Computed values

SrThAsP (F-43m) was studied in r2SCAN+rVV10, where its cell volume per atom equals 28 Å^3/atom.
Within DFT-r2SCAN, the (100) facet of SrNiH3 (Cmcm) is found to have an E_surf of 0.7 J m-2.
Within phonons alone in r2SCAN, at 300 K, Zr2MoN2 (I4/mmm) (spin-orbit: if heavy) is found to have a phonon-limited electrical resistivity at room temperature (r2SCAN, including any spin-orbit correction) of 19.74 micro-ohm cm and a r2SCAN electron mean free path at room temperature, including any spin-orbit correction of 6.8 nm.
Within DFT-r2SCAN, SmNiB4 (Cmmm) is found to have a K0 of 196 GPa.